Computed values

KCaH3 [Pnma], wavelength: 193, thickness: 2000, diameter: 80, bias: 5, gap: HSE06, bands: semilocal; HSE06, without spin-orbit coupling; calculated photodiode E_g 4.52 eV
FeB2O4 [I-42d]; r²SCAN+U; mean atomic volume 9 Å³/atom
BaRe2O8 [P-3]; r2SCAN meta-GGA; heat of formation -2.2 eV/atom
K2Mn3Fe2O10 [C2/m], temperature: 300; Boltzmann equation in r²SCAN+U; mean fractional phonon linewidth ⟨Γ/ω⟩ at T = 300 K from r²SCAN+U 1.5 %; coherence fraction κ_C/κ_L at 300 K (r2SCAN+U, BTE) 8.51 %
NaLiAu4 [F-43m]; r2SCAN meta-GGA; heat of formation -0.4 eV/atom
Li2CrVO4 [P2/m]; r²SCAN+U (remark: the magnetic order is undecided); maximum local magnetic moment 2.41 μ_B; J_s 0.16 T; energy of the lowest non-ferromagnetic order relative to the ferromagnetic state -53 meV per magnetic atom
MgZnS2 [Cmmm]; HSE06 hybrid DFT; heat of formation -1.2 eV/atom
Ta7O16(BO3) [Pm]; r2SCAN meta-GGA; magnetic moment 0.0 Bohr magnetons per atom
TaNb6Al [I4/mmm], (103)-oriented surface; r2SCAN meta-GGA; surface energy σ 2.5 J m⁻²
YAl3O6 [C2/m]; r2SCAN meta-GGA; crystallographic density D_x 4.04 g/cm³; formation energy ΔE_cp relative to the most competing phases 91 meV/atom; cohesive energy 6.59 eV/atom
BPON2 [P21]; r2SCAN meta-GGA; crystallographic density D_x 3.12 g/cm³; cohesive energy 5.72 eV/atom
spinel MgRh2O4 [Fd-3m]; r2SCAN meta-GGA; electronic part of the relative permittivity at the r²SCAN level 6.06
Zr2GeO6 [Pbcn]; r2SCAN meta-GGA; magnetic moment 0.0 Bohr magnetons per atom
PrYTe2 [R-3m]; r²SCAN+rVV10; crystallographic density D_x 6.57 g/cm³; formation energy ΔE_cp relative to the most competing phases 23 meV/atom; total density of states (TDOS) at E_F 0.53 per eV per atom
LaVO3 [Pnma]; r²SCAN+U; crystallographic density D_x 6.50 g/cm³
ZnGaAlGeN4 [Pc]; Boltzmann transport at a constant relaxation time (r²SCAN's bands fitted to HSE06's, with spin-orbit coupling); n-type PF_best/PF_worst at 600 K and the optimal doping for the best axis 1.1; p-type PF_best/PF_worst at 600 K and the optimal doping for the best axis 1.4; p-type Fermi surface complexity factor N_v*K* (10²¹ cm⁻³, 600 K) 2.4